Calculated properties

MgZnHf2O6 (R3) by LDA => total (electronic + ionic) dielectric constant 16.2
Hf<sub>2</sub>TaGeO<sub>8</sub> (Pmm2, No. 25) by PBEsol => cell volume per atom 10.7 Å3/atom
LaTaO4 (C2/c), on the lattice of YTaO4 by HSE06+D3(BJ) => computed minimum direct band gap 5.820 eV
PtNi<sub>3</sub>Sn<sub>4</sub> (R3m, No. 160) by PBE => E<sub>f</sub> -0.17 eV atom⁻¹
RbPrV4P4 (P4/mmm) by PBE => cell length a 3.842 Å, lattice constant c 13.15 Å
fluorite zirconium dioxide, at 9 GPa by PBE => direction-averaged hole mass m<sub>h</sub> (harmonic mean) 0.706 m_e
Ta<sub>6</sub>NiZn (Pm-3, No. 200) by PET-OMat-S (machine-learned potential) => incompressibility 179 GPa
ThNiSn (F-43m, No. 216) by AM05 => E<sub>f</sub> -0.70 eV atom⁻¹
ZrTi2 (P6/mmm), +1.5% biaxial strain in the (0001) plane, other dimensions held by PBE => average DOS within approximately ±0.2 eV of the Fermi level 1.092 states/eV per atom, avg. Fermi velocity v<sub>F</sub> 2.362 10⁵ m/s
ScInAlN<sub>3</sub> (I4mm, No. 107), +2% uniaxial strain along [110], other dimensions held by LDA => computed minimum direct band gap 0.874 eV
LiNbO3-type lithium tantalate, +1.5% biaxial strain in the (0001) plane by PBEsol => strain energy E<sub>s</sub> 2.921 meV atom⁻¹, mean biaxial stress (tension positive) 3.310 GPa
FeNi (Pm-3m, No. 221) by LDA => average DOS within approximately ±0.2 eV of the Fermi level 1.639 states/eV per atom, spin polarization near E<sub>F</sub> -83.54 %, maximum local spin moment 2.583 μ_B [lab value: Fe0.5Ni0.5 (alloy, Fm-3m): ordered moment 2.54 μB (single crystal, for Fe, 300 K, disordered, neutron scattering)]
ordered Ga<sub>0.5</sub>Al<sub>0.5</sub>P<sub>0.25</sub>As<sub>0.75</sub> (P-4m2, No. 115), +1% biaxial strain in the (001) plane, other dimensions held by PBEsol => computed band gap 1.06 eV
CdHg<sub>2</sub>S<sub>3</sub> (C222, No. 21) by PBEsol => E<sub>f</sub> -0.36 eV atom⁻¹
TaP (tantalum phosphide) (P-6m2, No. 187) by PBE => average DOS within approximately ±0.2 eV of the Fermi level 0.150 states/eV per atom, avg. Fermi velocity v<sub>F</sub> 4.099 10⁵ m/s
Ba<sub>3</sub>SeTe<sub>2</sub> (P-6m2, No. 187) by rev-vdW-DF2 => computed band gap 1.73 eV